Calculated properties

Calculations on the etch step (*O)3SiCl + HCl(g) → (*O)2SiCl2 + *OH (HCl breaking the Si-O back bond) on α-cristobalite SiO$_2$(101) surface with a coverage of 4.9 Cl/nm² (simulation box with 1.63 nm² in-plane area) with HSE06-D3(BJ)//r2SCAN+rVV10 with a CCSD(T) cluster correction (remark: not checked against measurements) yield a reactant adsorption energy (negative if bound) of -0.17 eV and a product energy minus the sum of the isolated reactant energies of 0.96 eV.